We ran DFT-HSE06 on Pr10K12Se3S20 in P2, monoclinic (remark: 4f levels left out) and found that its calculated smallest valence-to-conduction band separation at the same k-point is 1.91 eV and its calculated band gap with SOC is 1.63 eV. In experiments on PbNb2O6 (R3m), the density is 6.48 g/cm³ (changbaiite). We ran r²SCANh on rhombohedral PbNb2O6 in R3m and found that its calculated smallest valence-to-conduction band separation at the same k-point is 3.95 eV, its calculated band gap with SOC is 3.88 eV, its density is 6.59 g/cm³ and its signed distance to the hull of all other phases (positive above) is 7 meV/atom. We ran DFT-HSE06 on Zn4SiO6 in I-42d, tetragonal and found that its calculated smallest valence-to-conduction band separation at the same k-point is 3.79 eV, its density is 4.79 g/cm³ and its signed distance to the hull of all other phases (positive above) is 45 meV/atom. When AgNaGeS3 in Cc, monoclinic is calculated with DFT-r2SCAN, the calculated smallest valence-to-conduction band separation at the same k-point is 1.93 eV. We ran DFT-HSE06 on Sn5TeS4 in Cc, monoclinic and found that its calculated smallest valence-to-conduction band separation at the same k-point is 1.54 eV. When Sn27O52 in P2/m is calculated with DFT-HSE06, the calculated smallest valence-to-conduction band separation at the same k-point is 2.66 eV. We ran DFT-HSE06 on Ag2MgSnSe4 in Pc and found that its calculated smallest valence-to-conduction band separation at the same k-point is 1.42 eV. When TaDyPb2O6 in P21/c, monoclinic is calculated with DFT-HSE06 (remark: 4f levels left out), the calculated smallest valence-to-conduction band separation at the same k-point is 3.94 eV.